Formula & Symmetry & Case & Method & Remark & Result & experiment \\
\hline
SiC(112̄0) surface & #187 & 9.3 Å film & PET-OMat-S (machine-learned potential) & - & surface energy γ 2.1 J/m^2 & SiC (hexagonal, P63mc): mean surface energy 3 J/m² \\
ordered In₀.₅Ga₀.₅S₀.₅Se₀.₅ & #160 & freestanding sheet, 3 layers & PBE+D3(BJ) & - & energy of cleavage 0.3 J/m^2 & - \\
TiO₂(B) & #12 & (110) facet, 3.6 Å film & PBEsol & - & electron affinity 4.3 eV & TiO2 (phase not stated): electron affinity 4.8 eV (single crystal, (110) face, derived from measured work function minus bulk Fermi level depth, UPS and conductivity) \\
TiSn₃S₆Se₂ & #8 & neutral S antisite on the Sn site (next to 5 S and 1 Se), 24-atom cell, from the pure elements & LDA & doubtful: it includes the strain energy of another functional's geometry & defect formation enthalpy ΔH_f 2.2 eV & - \\